According to r2SCAN+rVV10 on rev-vdW-DF2 geometries, an ordered monolayer of C6H6O (R-OH → RO* + ½ H2, R = phenyl) on clean Au(111) (coverage 3.43 molecules nm⁻², 1 per surface cell) (remark: this kind of calculation missed its lab check; such changes were mostly too negative; without the herringbone reconstruction) has a work-function modification Δϕ due to the coating of -0.34 eV.
At the ωB97M-V/SMD//B3LYP-D4 level, Si–N bond cleavage in water of the SiON model cluster Si(OSiH3)2(NH2)–NHSiH3 by OH⁻ accompanied by N(CH3)4⁺ (3 additional explicit water molecules, 1 M preassociated etchant, associative pathway) (remark: this method missed its lab check; the change with temperature is unreliable; probably overstates the barrier, as another protonated group would leave first; ωB97M-V's Si-N barriers are far below those from measured etch rates) shows a Δ‡G at 80 °C (greatest increase from the reactants or any preceding local minimum, counting those off the path) of 55.9 kJ mol⁻¹ and a log10 of the Eyring rate constant per bond (s⁻¹) at 80 °C and 1 M preassociated etchant of 4.6.
At the DD-r2SCAN level, F replacing O next to La replacing Hf in ferroelectric orthorhombic hafnium(IV) oxide (charge-state-specific ground-state geometry) (remark: not checked against measurements) shows an algebraically smallest eigenvalue of Pij, the elastic dipole tensor, in the -2 charge state with EF at the valence-band edge (positive if the crystal expands) of 17.6 eV, an intermediate principal double-force moment of the defect (elastic dipole, positive = expansive), charge -2, Fermi level at the top of the valence band of 20.1 eV and a largest principal value of the elastic dipole tensor in charge state -2 with the Fermi level at the VBM (positive for lattice expansion) of 34.3 eV.
At the rev-vdW-DF2 level, Al(CH3)2 adsorbed on Al-terminated Al3Ta(110) precovered with 8.6 C per nm² (1.4 nm² cell) (remark: the surface itself rearranges; the layer rearranges into a higher form than its reference, and a lower one may exist; the layer has a lower arrangement that the search missed; may include a further rebuilding of the surface) shows a minimum Al-Al bond length between adsorbate and surface of 2.80 angstrom, a smallest bond length between C of the adsorbate and Al of the surface of 2.10 angstrom, a d_max(Al-C) within the adsorbate of 2.26 angstrom and a d_max(C-H) within the adsorbate of 1.11 angstrom.
According to HSE06, N on O's site with added H near the interface of amorphous HfO2 on amorphous InGaZn4O7 (6.7 Å into the amorphous InGaZn4O7 from interface 1) (remark: one site in one model; includes a wider rearrangement of the stack; an unsure charge correction; its depth differs with its charge; the passivant doesn't stay bonded at the defect; not checked against measurements) has a binding energy of H relative to a free H atom (positive if bound), charge state +5 before and after binding of 3.34 eV, a binding energy of H relative to a free H atom (positive if bound), charge state +4 before and after binding of 2.21 eV, an energy required to remove the H atom to a free atom, with the Fermi level at the VBM of amorphous InGaZn4O7 of 5.57 eV and a detachment energy of hydrogen as a free atom when the Fermi level lies at midgap of amorphous InGaZn4O7 of 4.33 eV.
According to PBEsol ΔSCF on r2SCAN geometries, Al on Hf's site next to Ti on Hf's site in HfZrO4 (Pc) (polar orthorhombic phase, Hf and Zr in alternate (001) planes, charge -1, atom: O with 1 Al at 2.01 Å, 2 Zr at 2.14 to 2.30 Å and 1 Ti at 2.26 Å, 2.0 Å from the defect) (remark: such values missed their lab check) has a ΔEB(O 1s) relative to the same site in the perfect lattice of -0.57 eV and an O 1s core-level binding energy shift relative to the average over O sites in the perfect crystal of -0.35 eV.
At the HSE06 level, Cr on La's site in hexagonal La2O3 (P-3m1) (net spin 1 μB at charge +4 and 0 μB at charge +3) (remark: an unsure charge correction; the host also self-traps holes; such energies were too low in their lab check) shows a vertical excitation energy from the VBM to the defect level, initial charge state +4 of 1.43 eV.
According to r2SCAN, La–Y co-doped polar o-phase HfO2 (Pca2_1) with La on 3.12% and Y on 3.12% of cation sites, compensated by vacancies on 1.56% of O sites (stress-free, single Hf30LaYO63 special quasirandom structure, collective polarization reversal through the nonpolar tetragonal intermediate) (remark: the same calculation in r2SCAN+rVV10 missed its lab check; the tetragonal structure is distorted; real films switch at far lower fields) has a homogeneous-switching coercive field from the path's steepest slope, forward of 16.4 MV/cm and an ideal coercive field from the steepest point of the switching energy profile, backward of 12.8 MV/cm.